Compound  Symmetry  Functional  Calculated energy gap [eV]
MgLaScO4  Aem2, orthorhombic  HSE  5.03